Calculated properties

formula; space group; system; method; remark; result
Ru(0001) surface with a 1/4 ML p(2×2) oxygen adlayer in hcp hollow sites; -; "N atom (bonded to 2 C and Hf; one of 2 alike) of intact adsorbed HfCp(NMe2)3, adsorbed at an areal density of 0.99/nm²"; PBEsol ΔSCF on r²SCAN+rVV10 geometries; "not checked against measurements; the hole is probably overscreened in this small cell"; core-level N 1s binding-energy shift (relative to N bonded to 2 C and Hf in gaseous HfCp(NMe2)3, a mean over 3 such atoms, after adding the adsorbate-free surface's work function) 0.10 eV
4H-silicon carbide; P6₃mc, No. 186; sulfur–vacancy complex (S(C)–v(Si)), 4H polytype, charge +1, spin 3/2, on the hexagonal site of Si and the quasi-cubic site of C, about Cs symmetry, nucleus: S with 3 Si at 2.19 to 2.20 Å, part of the defect, 3.01 Å from the atom with the most spin; HSE06; "a state with opposed spins is lower; the ground state is unsure"; "quadrupole coupling constant (QCC) eQV_zz/h for sulfur-33 7.65 MHz; nuclear quadrupole coupling asymmetry η 0.02; net spin within the atom's Voronoi cell 0.098 electrons; Ns↑ − Ns↓ in the atom's PAW sphere 0.016 electrons; p-projected spin magnetization within the atom's PAW sphere 0.046 electrons; d-orbital spin population in the atom's PAW sphere 0.007 electrons"
added nitrogen atom in amorphous Ta₄N; -; averaged over cells, excluding ZPE; RPBE on rescaled r²SCAN geometries; "not checked against measurements; exchange with the host's own atoms wasn't searched, and may be easier; for H in metallic glasses such barriers are mostly above the measured ones; a learned potential made the glass"; "Ea for permeation from N₂(g) per atom -0.17 eV; diffusion activation energy 1.99 eV"
fluorinated monoclinic HfO2(-111), with 18.3 F per nm²; -; "surface Hf atom (bonded to 4 F and 4 O; 2.3 Å below the adsorbate-free surface's top heavy atom; one of 4 alike) beside intact adsorbed NMe3, coverage 0.76 per nm²"; PBEsol ΔSCF on r²SCAN+rVV10 geometries; "its lab check passed, but had no case like this; the surface is metastable, as it has a lower form; its calibration, in a metal, may not carry over; a bond of the surface opens; less sure for a transition metal in a compound"; Hf 4f7/2 core-level binding energy (CLBE, from the surface's pre-adsorption vacuum level, aligned to one measured peak) 24.24 eV
O vacancy near the a-Al₂O₃/monolayer-WSe₂ interface; -; at a depth of 4.8 Å in amorphous Al₂O₃ from interface 1, 3-fold coordinated by Al; HISS; "one site in one model; a metastable level in HSE06; the same calculation in HSE06 missed its lab check"; Et − EV (+1/0, ML WSe₂) 0.66 eV
the reaction Rh(MeCp)(chd)* → Rh(MeCp)* + chd* on Rh(211) precovered with 7.9 NH per nm²; -; 1.78 nm² cell, chd: 1,3-cyclohexadiene; RPBE//rev-vdW-DF2; "DFT didn't follow the whole path; the reactant is unbound in this method, so this means little"; activation energy (Ea) relative to the adsorbed reactant state 2.39 eV
a-As₂Se₃; -; one CO molecule, bottleneck geometry for a single cell: centre to nearest atom of the empty glass 2.27 Å, shortest guest–glass separation C···As 2.84 Å; r²SCAN+rVV10; "not checked against measurements; a learned potential made the glass; one of the path's saddles is unconfirmed, so the barrier may be too low; a lower path may be missing"; "activation energy of permeability (peak of the lowest-barrier path across the glass, gas-phase reference) 0.67 eV; percolation barrier for diffusion through the glass, measured from the deepest site 0.93 eV; permeation-barrier zero-point correction ΔE_ZPE 0.04 eV"
amorphous In-Ga-Zn oxide (In:Ga:Zn = 1:4:1); -; "O atom (bonded to 3 Ga; 2.00 Å from the defect) at an O vacancy holding one H (charge -1; as H on metal; the missing O was bonded to 3 Ga; nearest metals Ga at 1.5 Å, Ga at 2.1 Å, Ga at 2.4 Å, Ga at 3.7 Å and Ga at 3.8 Å)"; HSE06 on r²SCAN geometries; "such values missed their lab check; a learned potential made the glass; metals trap two of the electrons, and in HSE06 such forms are almost never as stable as charge +1"; NQCC C_Q for ¹⁷O 6.01 MHz
ZnInGaO4; R3m; V on Zn's site, ordered model, charge +1, 2 unpaired electrons, no free-carrier scattering, 1e20 defects/cm³, averaged over directions; r²SCAN + T-matrix and Boltzmann transport; "this method missed its lab check on dopants that give free carriers; the defect's scattering is probably a little low; leaves out scattering by the defect's spin or reorientation; the real, disordered material conducts heat much less well"; LTC at room temperature with the defect modelled solely by changes in interatomic force constants 23.0 W/m-K
N on Si's site near the interface of pseudomorphic Si0.75Ge0.25 on Si(001); -; within Si₀.₇₅Ge₀.₂₅, 3.1 Å from interface no. 1; r2SCAN; "one site in one model; shallow levels aren't counted"; "preferred charge state in the p-type limit (Fermi level at the Si₀.₇₅Ge₀.₂₅ VBM) 0.00 e; stable defect charge state at EF = EC of Si₀.₇₅Ge₀.₂₅ -1 e"
amorphous Ga-Zn oxide (Ga:Zn = 1:5); -; "O atom (bonded to 1 Ga and 3 Zn; 2.86 Å from the defect) at interstitial H (charge -1; as H on metal; nearest metals Zn at 1.8 Å, Zn at 1.8 Å, Zn at 2.6 Å, Zn at 2.8 Å and Zn at 2.8 Å)"; r2SCAN; "such values missed their lab check; a learned potential made the glass; usually not the lowest form at this charge"; "NQCC C_Q for ¹⁷O -2.41 MHz; asymmetry parameter of the nuclear quadrupole interaction 0.21"
a-In–Ga–Zn–O with cation ratio In:Ga:Zn = 2:3:1; -; O atom (bonded to 2 Ga and 1 Zn at 1.87 to 1.98 Å), defect-free quenched configuration #7; LAK on r²SCAN geometries; "such values missed their lab check; a learned potential made the glass"; NQCC C_Q for ¹⁷O 5.54 MHz